Computed values

r2SCAN+rVV10 run on the 180° domain wall on (31-40) in wurtzite SiC, an IDB* with a kink every 3½ cells, whose step moves those kinks finished: mean Si bond length inside a domain = 1.885 Å, ⟨d(Si)⟩ at the DW = 1.876 Å, avg. Si bond length, DW migration TS = 1.872 Å